Simulation summary

substrate-free Hf0.5Zr0.5O2 film 8 cation layers thick, cut parallel to the (100) plane of the tetragonal P42/nmc crystal, indexed on a 3.6 × 3.6 × 5.2 Å cell, Hf and Zr in alternate planes, with 1 × (O replaced by 2 Cl) on each face per 37 Å² cell by r²SCAN+rVV10 (remark: not checked against measurements; the k-mesh can miss a band edge) → E_vac − E_VBM averaged over both surfaces 8.25 eV, EA (average of both surfaces) 4.35 eV, computed band gap (counting any surface states) 3.89 eV